Simulation summary

r2SCAN run on polar orthorhombic (Pca21) ZrO2 with Ce on 6.25% of the cation sites, (001) film at -3% biaxial strain, one quasi-random Zr30Ce2O64 cell (remark: not checked against measurements) finished: one third of the trace of the static dielectric tensor at fixed strain = 24.7, film k value (static, out-of-plane, fixed strain) = 28.4, average ion-clamped dielectric constant ε_∞ = 5.18, static dielectric constant along the long a axis at fixed strain = 20.9, static dielectric tensor component ε_22 at constant strain = 24.9, polar-axis (c) static dielectric constant, strain-clamped = 28.4
r2SCAN+rVV10 with PBEsol's Born charges and ε∞ run on Ga-substituted rutile TiO2 with interstitial hydrogen (8-f.u. supercell, 2 Ga_Ti, 2 H_i), configuration: lowest energy found, geometry: stress-free, space group: P1, axes: ideal rutile with a ≤ b, single domain, 0 K, fixed strain (remark: this method missed its lab check; undoped rutile TiO2 comes out much too soft) finished: average static dielectric constant = 60.6, static k-value in the a direction = 46.4, b-axis static k value = 50.9, static permittivity parallel to the c axis = 84.4
LDA run on polar orthorhombic (Pca21) ZrO2 with Mg on 9.38% of the cation sites and compensating vacancies on 4.69% of the O sites, stress-free, one quasi-random Zr29Mg3O61 cell (remark: a more distorted form of the stress-free polar phase is lower) finished: one third of the trace of the static dielectric tensor at fixed strain = 32.4, static dielectric constant along the long a axis at fixed strain = 21.8, static dielectric tensor component ε_22 at constant strain = 27.1, polar-axis (c) static dielectric constant, strain-clamped = 48.4
LDA run on anatase-type TiO2 containing 1 oxygen vacancy and 2 Ti-site Er for every 12 formula units, most stable configuration found, cell and ions fully relaxed, P1 symmetry, ideal anatase axes (a ≤ b), single-domain response at fixed strain, T = 0 K (remark: the same calculation in r2SCAN+rVV10 missed its lab check) finished: average static dielectric constant = 34.2, static k-value in the a direction = 45.5, b-axis static k value = 36.2, static permittivity parallel to the c axis = 21.0
PBEsol run on P42/nmc tetragonal ZrO2:N (3.12% of anion sites) with charge-compensating V_O (1.56% of O sites), pseudomorphic to the polar phase's (001) plane biaxially strained by 0%, adopting its own minimum-energy orientation, Zr32O61N2 cell (remark: the same calculation in r2SCAN+rVV10 missed its lab check) finished: one third of the trace of the static dielectric tensor at fixed strain = 50.3, ε_⊥ at constant strain (4-fold axis in-plane) = 64.5, lowest principal static dielectric constant at constant strain = 20.8, intermediate principal static κ at fixed strain = 59.4, ε_max^S (static, largest principal value) = 70.8
r2SCAN+rVV10 run on P42/nmc-phase ZrO2 whose cation sites are 6.25% Ba and whose O sites are 3.12% vacant, the vacancies compensating the dopant, ε_xx = ε_yy = +2% referred to the polar phase's (111) plane, this phase's own lowest-energy orientation, one SQS realization, Zr30Ba2O62 (remark: this method missed its lab check; the tetragonal cell is distorted, and is tetragonal only on average) finished: one third of the trace of the static dielectric tensor at fixed strain = 51.1, clamped out-of-plane static dielectric constant, with the fourfold axis tilted about 55° from the normal = 28.9, lowest principal static dielectric constant at constant strain = 25.2, intermediate principal static κ at fixed strain = 35.9, ε_max^S (static, largest principal value) = 92.2
r2SCAN+rVV10 run on Ti-doped t-Hf0.5Zr0.5O2 (P42/nmc, 6.25% Ti on cation sites), fully relaxed, single Hf15Zr15Ti2O64 SQS (remark: this method missed its lab check; the cell is held, and may deform if free; functionals disagree widely) finished: one third of the trace of the static dielectric tensor at fixed strain = 65.1, lowest principal static dielectric constant at constant strain = 18.4, intermediate principal static κ at fixed strain = 74.7, ε_max^S (static, largest principal value) = 102.1
LDA run on 75% Zr-substituted polar orthorhombic HfO2 (Pca21) with layer-by-layer dopant filling of adjacent cation planes normal to a, no applied stress or strain, modeled with a Zr24Hf8O64 cell finished: one third of the trace of the static dielectric tensor at fixed strain = 23.6, static dielectric constant along the long a axis at fixed strain = 20.7, static dielectric tensor component ε_22 at constant strain = 25.9, polar-axis (c) static dielectric constant, strain-clamped = 24.2
PBEsol run on ZrO2 in the polar orthorhombic Pca2_1 structure with Gd replacing 6.25% and Ce replacing 3.12% of the cations, charge-balanced by vacancies on 1.56% of the O sites, fully relaxed, single Zr29Gd2CeO63 SQS finished: one third of the trace of the static dielectric tensor at fixed strain = 27.8, static dielectric constant along the long a axis at fixed strain = 23.3, static dielectric tensor component ε_22 at constant strain = 29.3, polar-axis (c) static dielectric constant, strain-clamped = 30.7
r2SCAN run on tetragonal (P42/nmc) Hf0.5Zr0.5O2 with Mn on 9.38% of the cation sites and compensating vacancies on 4.69% of the O sites, stress-free, one quasi-random Zr15Hf14Mn3O61 cell (remark: the same calculation in r2SCAN+rVV10 missed its lab check; the tetragonal cell is distorted, and is tetragonal only on average; linear only in small fields) finished: one third of the trace of the static dielectric tensor at fixed strain = 35.5, lowest principal static dielectric constant at constant strain = 26.2, intermediate principal static κ at fixed strain = 30.7, ε_max^S (static, largest principal value) = 49.6
LDA run on P42/nmc-phase HfO2 whose cation sites are 3.12% Mg and whose O sites are 1.56% vacant, the vacancies compensating the dopant, ε_xx = ε_yy = 0% referred to the polar phase's (111) plane, this phase's own lowest-energy orientation, one SQS realization, Hf31MgO63 (remark: the same calculation in r2SCAN+rVV10 missed its lab check; the tetragonal cell is distorted, and is tetragonal only on average) finished: one third of the trace of the static dielectric tensor at fixed strain = 30.6, clamped out-of-plane static dielectric constant, with the fourfold axis tilted about 55° from the normal = 31.1, lowest principal static dielectric constant at constant strain = 23.2, intermediate principal static κ at fixed strain = 31.9, ε_max^S (static, largest principal value) = 36.9
r2SCAN run on polar orthorhombic (Pca21) Hf0.5Zr0.5O2 with Si on 6.25% of the cation sites, (111) film at -2% biaxial strain, one quasi-random Hf15Zr15Si2O64 cell (remark: not checked against measurements; linear only in small fields) finished: one third of the trace of the static dielectric tensor at fixed strain = 29.4, film k value (static, out-of-plane, fixed strain) = 33.3, static dielectric constant along the long a axis at fixed strain = 19.4, static dielectric tensor component ε_22 at constant strain = 29.8, polar-axis (c) static dielectric constant, strain-clamped = 38.9